Calculated properties

According to HSE06 ΔSCF, a Si atom (bonded to 1 H at 1.45 Å, 2 O at 1.64 to 1.65 Å and 1 Si at 2.30 Å; bonded to the added H; 0.5 Å into the amorphous SiO2 from the interface) at a regular Si-Si bond with added 2 H (charge 0; 0.6 Å into the Si from the interface) in a stack of SiO₂/Si(001) stack (structure 3) (remark: atoms' shifts narrowly missed their lab check; one small model of the interface; atoms move off their sites; a lower structure may be missing; the frozen core made Si's shifts 12% too large in test molecules) has a ΔEB(Si 2p) relative to the same atom in the defect-free system of 0.30 eV.